Task: estimate the rev-vdW-DF2//r²SCAN+rVV10 result for the etch step (*Si)2SnF2 + HF(g) → (*Si)SnF3 + *SiH (HF breaking the Sn-Si back bond; once the site has reacted with 1 F2; Sn in place of the reacting Si atom) on F-terminated Si(100)-(2×1) (one F per dimer atom) (1.18 nm² cell) (remark: not checked against measurements).
Answer: adsorption energy before reaction (negative if bound) -0.38 eV and reaction energy (from the separated reactants to the product) -0.11 eV

Q: What does HSE06-D3(BJ)//r²SCAN+rVV10 give for the reaction N-H* + AlMe3 → N-AlMe2* + CH4 (first ligand exchange) on AlN(101̄0) with full NH₂ coverage of the surface Al sites and full H coverage of the surface N sites (one per site) (0.93 nm² cell) (remark: not checked against measurements)?
A: The adsorption energy before reaction (negative if bound) is -1.54 eV and the reaction energy (from the separated reactants to the separated products, at the best site found) is -2.70 eV.

Q: What does r²SCAN+rVV10 give for the ligand transfer O* + SO2Cl2 → O-SO2Cl* + Cl*, which hands Cl to a top Zn atom (originally bonded to 3 O) on clean wurtzite ZnO(101̄0) surface (1.34 nm² cell) (remark: not checked against measurements)?
A: The adsorption energy before reaction (negative if bound) is -0.81 eV and the reaction energy (from the separated reactants to the product) is -3.12 eV.

Task: estimate the r²SCAN+rVV10 result for the reaction Hf-O-H* + SiH(NMe2)3 → Hf-O-SiH(NMe2)2* + HNMe2 (next cycle's ligand exchange; following O-H* + HfCl4 → O-HfCl3* + HCl and then O-HfCl3* + H2O → O-HfCl2(OH)* + HCl and then O-HfCl2(OH)* + H2O → O-HfCl(OH)2* + HCl and then O-HfCl(OH)2* + H2O → O-Hf(OH)3* + HCl; the grafted Hf is bonded to one O and one OH of the surface) on low-cristobalite SiO₂(101) with 4.9 single silanol groups per square nanometre (1.63 nm² cell) (remark: not checked against measurements).
Answer: adsorption energy before reaction (negative if bound) -1.13 eV, reaction energy (from the separated reactants to the separated products) -1.20 eV, reaction energy (from the separated reactants to the separated products, at the best site found) -1.42 eV, reaction energy (from the separated reactants to the adsorbed products, before desorption) -1.76 eV and desorption energy of the gaseous product 0.56 eV

Q: What does r²SCAN+rVV10 give for the reaction H2S → SH* + H* (dissociative adsorption) on Ru(0001), with a quarter layer of O in hcp hollows (2×2) (1.01 nm² cell) (remark: not checked against measurements)?
A: The adsorption energy before reaction (negative if bound) is -1.41 eV, the reaction energy (from the separated reactants to the product) is -1.18 eV and the reaction energy (from the separated reactants to the product, at the best site found) is -1.95 eV.

Task: estimate the rev-vdW-DF2//r²SCAN+rVV10 result for the reaction Al(CH3)3(g) + H* → Al(CH3)2* + CH4(g) (exchange with a surface group; the molecule's C atom bonds to the surface group's H atom, and the rest of the molecule stays on the surface) at a surface P atom on GaP(001) 2×2 surface under H coverage (one H on each dimer, 1.18 nm² cell) (remark: not checked against measurements).
Answer: adsorption energy before reaction (negative if bound) -0.92 eV, reaction energy (from the separated reactants to the separated products) -0.87 eV, reaction energy (from the separated reactants to the adsorbed products, before desorption) -1.06 eV and desorption energy of the gaseous product 0.18 eV

Task: estimate the rev-vdW-DF2//r²SCAN+rVV10 result for the reaction GeH2(g) + Cl* → GeH2Cl* (insertion in a surface bond) at a surface Ge atom on Cl-passivated Ge(001)-(2×1) (2.56 nm² cell) (remark: not checked against measurements).
Answer: adsorption energy before reaction (negative if bound) -1.30 eV and reaction energy (from the separated reactants to the product) -2.05 eV

Q: What does ωB97M-V//r²SCAN+rVV10 with a CCSD(T) cluster correction give for the reaction PH3(g) + H* → PH2* + H2(g) (exchange with a surface group; the two bonds swap partners) at a surface Si atom on H-covered pseudomorphic Si₀.₅Ge₀.₅(001)-2×1 with the in-plane lattice of Si, film strain −2.0% (2.36 nm² cell) (remark: not checked against measurements; one random arrangement of the alloy)?
A: The adsorption energy before reaction (negative if bound) is -0.29 eV, the reaction energy (from the separated reactants to the separated products) is -0.24 eV, the reaction energy (from the separated reactants to the adsorbed products, before desorption) is -0.29 eV and the desorption energy of the gaseous product is 0.04 eV.

Task: estimate the r²SCAN+rVV10 result for the etch step NF3(g) → F (on 1 Ir) + NF2 (on 1 Ir) (NF3 breaking its N-F bond) on bare Ir(111) surface (1.02 nm² cell) (remark: not checked against measurements).
Answer: adsorption energy before reaction (negative if bound) -0.49 eV and reaction energy (from the separated reactants to the product) -2.14 eV

Q: What does ωB97M-V//r²SCAN+rVV10 give for the ligand transfer F* + Al(CH3)3 → CH3* + AlF(CH3)2, which hands CH3 to a top Si atom (originally bonded to 3 N and 1 F) on (0001) surface of β-Si₃N₄ covered with 6.0 F/nm² and 6.0 NH/nm² (1.50 nm² cell) (remark: not checked against measurements)?
A: The adsorption energy before reaction (negative if bound) is -0.74 eV, the reaction energy (from the separated reactants to the separated products) is -0.43 eV, the reaction energy (from the separated reactants to the adsorbed products, before desorption) is -0.98 eV and the desorption energy of the gaseous product is 0.54 eV.

Task: estimate the r²SCAN+rVV10 result for the reaction Si2H6(g) → Si2H5* + H* (dissociative adsorption) at the two atoms of one dimer (bare Si and bare Si) on clean Si(001)-(2×1) with one subsurface As atom just below the reaction site (2.36 nm² cell) (remark: not checked against measurements).
Answer: adsorption energy before reaction (negative if bound) -0.58 eV and reaction energy (from the separated reactants to the product) -2.37 eV

Task: estimate the rev-vdW-DF2//r²SCAN+rVV10 result for the etch step HF(g) → F (on 3 Nb) + H (on 3 Nb) (HF breaking its H-F bond) on bare Nb(110) surface (1.23 nm² cell) (remark: not checked against measurements).
Answer: adsorption energy before reaction (negative if bound) -0.32 eV and reaction energy (from the separated reactants to the product) -2.39 eV

Task: estimate the ωB97M-V//r²SCAN+rVV10 result for the ligand transfer F* + AlCl(CH3)2 → Cl* + AlF(CH3)2, which hands Cl to a top Ga atom (originally bonded to 3 F and 2 O; already with 2 Cl in place of as many F) on (010) surface of fluorinated β-Ga₂O₃, 11.6 F atoms/nm² (1.37 nm² cell) (remark: not checked against measurements; the surface is metastable, as it has a lower form).
Answer: adsorption energy before reaction (negative if bound) -2.16 eV

Task: estimate the rev-vdW-DF2//r²SCAN+rVV10 result for the reaction GaCH3(g) + H* → GaH(CH3)* (insertion in a surface bond) at a surface P atom on InP(001) 2×2 surface under H coverage (one H on each dimer, 1.39 nm² cell) (remark: not checked against measurements).
Answer: adsorption energy before reaction (negative if bound) -0.66 eV and reaction energy (from the separated reactants to the product) -1.41 eV

Task: estimate the HSE06-D3(BJ)//r²SCAN+rVV10 result for the ligand transfer F* + Al(CH3)3 → CH3* + AlF(CH3)2, which hands CH3 to a top La atom (originally bonded to 9 F) on LaF₃ (0001) surface (1.33 nm² cell) (remark: not checked against measurements).
Answer: adsorption energy before reaction (negative if bound) -1.60 eV and reaction energy (from the separated reactants to the adsorbed products, before desorption) -0.40 eV

Task: estimate the rev-vdW-DF2//r²SCAN+rVV10 result for the reaction O-H* + SiMe3(NMe2) → O-SiMe3* + HNMe2 (first ligand exchange) on hydroxylated α-Al2O3(1-102), with 4.1 terminal OH and 4.1 bridging OH per nm² (1.22 nm² cell) (remark: not checked against measurements; other bonds change too).
Answer: adsorption energy before reaction (negative if bound) -0.76 eV, reaction energy (from the separated reactants to the separated products) -0.88 eV, reaction energy (from the separated reactants to the adsorbed products, before desorption) -1.35 eV and desorption energy of the gaseous product 0.46 eV

Task: estimate the RPBE//r²SCAN+rVV10 result for the reaction O-H* + HfCp(NMe2)3 → O-Hf(C5H5)(NMe2)2* + HNMe2 (first ligand exchange) on OH-terminated amorphous Ta₂O₅ (4.7 OH nm⁻²) (1.27 nm² cell) (remark: not checked against measurements; one patch of a glass that a learned potential made).
Answer: adsorption energy before reaction (negative if bound) 0.20 eV, reaction energy (from the separated reactants to the separated products) -1.12 eV, reaction energy (from the separated reactants to the separated products, at the best site found) -0.41 eV, reaction energy (from the separated reactants to the adsorbed products, before desorption) -0.72 eV and desorption energy of the gaseous product -0.40 eV

Task: estimate the r²SCAN+rVV10 result for the reaction C2H4(g) → C2H4* (addition to dangling bonds; one C atom bonds to the bare site) at a bare Si atom on otherwise H-covered 4H-SiC(0001) (a neighbouring Si bears H, 0.98 nm² cell) (remark: not checked against measurements).
Answer: adsorption energy before reaction (negative if bound) -0.19 eV and reaction energy (from the separated reactants to the product) -1.06 eV

Task: estimate the r²SCAN+rVV10 result for the ligand transfer F* + BBr3 → Br* + BFBr2, which hands Br to a top Al atom (originally bonded to 5 F) on (011̄2) surface of α-AlF₃ at its pentacoordinate site (1.92 nm² cell) (remark: not checked against measurements).
Answer: adsorption energy before reaction (negative if bound) -1.15 eV and reaction energy (from the separated reactants to the adsorbed products, before desorption) -1.35 eV

Q: What does ωB97M-V//r²SCAN+rVV10 give for the etch step CF3I(g) → CF3 (on 1 O and 1 Ti) + I (on 1 Ti) (CF3I breaking its C-I bond) on tetragonal SrTiO₃(001) (clean, TiO₂-terminated) (1.21 nm² cell) (remark: not checked against measurements)?
A: The adsorption energy before reaction (negative if bound) is -0.58 eV and the reaction energy (from the separated reactants to the product) is -2.67 eV.

Task: estimate the RPBE//r²SCAN+rVV10 result for the reaction MoO2Cl2 → MoO2Cl* + Cl* (dissociative adsorption) on clean amorphous InGaZnO₄ surface (1.16 nm² cell) (remark: not checked against measurements; one patch of a glass that a learned potential made).
Answer: adsorption energy before reaction (negative if bound) -0.86 eV, reaction energy (from the separated reactants to the product) -0.76 eV and reaction energy (from the separated reactants to the product, at the best site found) -1.82 eV

Q: What does HSE06-D3(BJ)//r²SCAN+rVV10 give for the reaction NH3(g) → NH2* + H* (dissociative adsorption; NH2 goes to the Ga atom and H to the N atom) at two bonded surface atoms (bare Ga and bare N) on clean (101̄0) face of GaN in which one aluminum atom occupies the nearest like surface site sharing no bond with the reaction site (1.32 nm² cell) (remark: not checked against measurements; the adsorbed state is at another site)?
A: The adsorption energy before reaction (negative if bound) is -1.99 eV.

Q: What does HSE06-D3(BJ)//r²SCAN+rVV10 give for the reaction O-H* + HfCp(NMe2)3 → O-Hf(C5H5)(NMe2)2* + HNMe2 (first ligand exchange) on hydroxylated monoclinic HfO₂(1̄11) with 2.3 terminal and 2.3 bridging OH/nm² (1.31 nm² cell) (remark: not checked against measurements)?
A: The adsorption energy before reaction (negative if bound) is -1.50 eV and the reaction energy (from the separated reactants to the separated products, at the best site found) is -3.31 eV.

Q: What does HSE06-D3(BJ)//r²SCAN+rVV10 give for the ligand transfer O* + NbF5 → O-NbF4* + F*, which hands F to a top Ti atom (originally bonded to 5 O) on bare anatase TiO₂(101) (1.55 nm² cell) (remark: not checked against measurements)?
A: The adsorption energy before reaction (negative if bound) is -2.04 eV, the reaction energy (from the separated reactants to the product) is -1.88 eV and the reaction energy (from the separated reactants to the product, at the best site found) is -2.02 eV.